DFT results

LAK on r2SCAN geometries run on a-InGaZnO4 obtained at a quenching rate of 3 K ps⁻¹, Ga atom (bonded to 4 O; 3.78 Å from the defect) at an O vacancy holding two H (charge 0; as two H on metals; the missing O was bonded to 2 In and 1 Ga; nearest metals Ga at 1.9 Å, In at 2.0 Å, In at 2.5 Å, Zn at 3.1 Å and Ga at 3.4 Å) (remark: such values missed their lab check; a learned potential made the glass) finished: quadrupole coupling C_Q of ⁷¹Ga = -12.6 MHz